Compound, Symmetry, System, Theory, Lowest optical phonon at the zone centre (negative if imaginary) [cm⁻¹]
trigonal Sc₂InGaO₆ (scandium indium gallium oxide), P-3m1, external pressure of 1.5 GPa, GGA-PBEsol, 68.95